Computed values

Calculations on TaIrSi in Pnma (r2SCAN structure, axes b < a < c) with GGA-PBEsol yield a ballistic conductance per area (across the (111) plane) of 0.182 ×10¹⁵ S/m². Calculations on B2 AgZn with GGA-PBEsol (remark: not checked against measurements) yield a ballistic conductance per area (across the (001) plane) of 0.936 ×10¹⁵ S/m², a ballistic conductance per area (across the (110) plane) of 0.914 ×10¹⁵ S/m², a ballistic conductance per area (across the (111) plane) of 0.966 ×10¹⁵ S/m² and a ballistic conductance per area (mean over all planes) of 0.935 ×10¹⁵ S/m². With HSE, we obtain for Li2RhAl in F-43m (r2SCAN structure) a ballistic conductance per area (across the (001) plane) of 0.819 ×10¹⁵ S/m², a ballistic conductance per area (across the (110) plane) of 0.770 ×10¹⁵ S/m² and a ballistic conductance per area (across the (111) plane) of 0.779 ×10¹⁵ S/m². With r²SCAN, we obtain for Ru2Si in Pnma (r2SCAN structure, axes b < a < c) a ballistic conductance per area (across the (111) plane) of 0.636 ×10¹⁵ S/m². Calculations on hcp Ru (r2SCAN structure) with HSE yield a ballistic conductance per area (across the (0001) plane) of 1.68 ×10¹⁵ S/m², a ballistic conductance per area (across the (10-10) plane) of 1.40 ×10¹⁵ S/m², a ballistic conductance per area (across the (11-20) plane) of 1.45 ×10¹⁵ S/m² and a ballistic conductance per area (across the (10-11) plane) of 1.60 ×10¹⁵ S/m². Calculations on B19 MoRh with r²SCAN (remark: not checked against measurements; the lattice has imaginary phonons at 295 K in one or more functionals) yield a ballistic conductance per area (across the (111) plane) of 1.26 ×10¹⁵ S/m² and a ballistic conductance per area (mean over all planes) of 1.18 ×10¹⁵ S/m². With LAK, we obtain for NbRhSi in Pnma (r2SCAN structure, axes b < a < c) a ballistic conductance per area (across the (001) plane) of 0.138 ×10¹⁵ S/m², a ballistic conductance per area (across the (100) plane) of 0.140 ×10¹⁵ S/m², a ballistic conductance per area (across the (010) plane) of 0.162 ×10¹⁵ S/m², a ballistic conductance per area (across the (110) plane) of 0.153 ×10¹⁵ S/m², a ballistic conductance per area (across the (101) plane) of 0.135 ×10¹⁵ S/m² and a ballistic conductance per area (across the (011) plane) of 0.160 ×10¹⁵ S/m². With LAK, we obtain for epsilon-TaN in P-62m (r2SCAN structure) a ballistic conductance per area (across the (0001) plane) of 0.163 ×10¹⁵ S/m², a ballistic conductance per area (across the (10-10) plane) of 0.187 ×10¹⁵ S/m², a ballistic conductance per area (across the (11-20) plane) of 0.195 ×10¹⁵ S/m² and a ballistic conductance per area (across the (10-11) plane) of 0.189 ×10¹⁵ S/m². With r²SCAN, we obtain for Ta3Ru5B2 in P4/mbm (r2SCAN structure) a ballistic conductance per area (across the (001) plane) of 0.343 ×10¹⁵ S/m², a ballistic conductance per area (across the (100) plane) of 0.0516 ×10¹⁵ S/m², a ballistic conductance per area (across the (110) plane) of 0.0568 ×10¹⁵ S/m², a ballistic conductance per area (across the (101) plane) of 0.327 ×10¹⁵ S/m² and a ballistic conductance per area (across the (111) plane) of 0.313 ×10¹⁵ S/m². With r²SCAN, we obtain for CaAuCd in Pnma (r2SCAN structure, axes b < a < c) a ballistic conductance per area (across the (001) plane) of 0.419 ×10¹⁵ S/m², a ballistic conductance per area (across the (100) plane) of 0.392 ×10¹⁵ S/m², a ballistic conductance per area (across the (010) plane) of 0.459 ×10¹⁵ S/m², a ballistic conductance per area (across the (110) plane) of 0.478 ×10¹⁵ S/m², a ballistic conductance per area (across the (101) plane) of 0.410 ×10¹⁵ S/m² and a ballistic conductance per area (across the (011) plane) of 0.476 ×10¹⁵ S/m². With LAK, we obtain for V2GeC in P63/mmc (r2SCAN structure) a ballistic conductance per area (across the (0001) plane) of 0.679 ×10¹⁵ S/m², a ballistic conductance per area (across the (10-10) plane) of 0.615 ×10¹⁵ S/m², a ballistic conductance per area (across the (11-20) plane) of 0.607 ×10¹⁵ S/m² and a ballistic conductance per area (across the (10-11) plane) of 0.615 ×10¹⁵ S/m². Calculations on TiPt8 in I4/mmm with GGA-PBEsol (remark: not checked against measurements) yield a ballistic conductance per area (across the (001) plane) of 1.06 ×10¹⁵ S/m², a ballistic conductance per area (across the (100) plane) of 0.985 ×10¹⁵ S/m², a ballistic conductance per area (across the (110) plane) of 0.979 ×10¹⁵ S/m², a ballistic conductance per area (across the (101) plane) of 1.06 ×10¹⁵ S/m², a ballistic conductance per area (across the (111) plane) of 1.05 ×10¹⁵ S/m² and a ballistic conductance per area (mean over all planes) of 1.02 ×10¹⁵ S/m². With HSE, we obtain for LuPtIn in P-62m (r2SCAN structure) a ballistic conductance per area (across the (0001) plane) of 0.647 ×10¹⁵ S/m², a ballistic conductance per area (across the (10-10) plane) of 0.360 ×10¹⁵ S/m², a ballistic conductance per area (across the (11-20) plane) of 0.368 ×10¹⁵ S/m² and a ballistic conductance per area (across the (10-11) plane) of 0.630 ×10¹⁵ S/m². Calculations on δ-Ni2Al3 in P-3m1 (r2SCAN structure) with r²SCAN yield a ballistic conductance per area (across the (0001) plane) of 0.416 ×10¹⁵ S/m², a ballistic conductance per area (across the (10-10) plane) of 0.568 ×10¹⁵ S/m², a ballistic conductance per area (across the (11-20) plane) of 0.563 ×10¹⁵ S/m² and a ballistic conductance per area (across the (10-11) plane) of 0.536 ×10¹⁵ S/m². Calculations on WRh3 in P63/mmc with r²SCAN with spin–orbit coupling (remark: not checked against measurements) yield a ballistic conductance per area (across the (0001) plane) of 0.758 ×10¹⁵ S/m², a ballistic conductance per area (across the (10-10) plane) of 0.630 ×10¹⁵ S/m², a ballistic conductance per area (across the (11-20) plane) of 0.622 ×10¹⁵ S/m², a ballistic conductance per area (across the (10-11) plane) of 0.769 ×10¹⁵ S/m² and a ballistic conductance per area (mean over all planes) of 0.718 ×10¹⁵ S/m². With RPBE, we obtain for L12 MgAg3 in Pm-3m (remark: not checked against measurements) a ballistic conductance per area (across the (001) plane) of 0.808 ×10¹⁵ S/m², a ballistic conductance per area (across the (110) plane) of 0.866 ×10¹⁵ S/m², a ballistic conductance per area (across the (111) plane) of 0.846 ×10¹⁵ S/m² and a ballistic conductance per area (mean over all planes) of 0.841 ×10¹⁵ S/m².